Calculations on an In atom (bonded to 7 O; 2.73 Å from the defect) at interstitial H (charge +1; as a hydroxyl; nearest metals In at 2.5 Å, In at 2.6 Å, In at 2.7 Å, In at 2.7 Å and Ga at 3.2 Å) in amorphous oxide of In and Ga in the atomic ratio 2:1 with r²SCAN (remark: such values missed their lab check, which had only other elements; a learned potential made the glass) yield a quadrupole coupling C_Q of ¹¹⁵In of -124 MHz and a field-gradient asymmetry η of 0.74.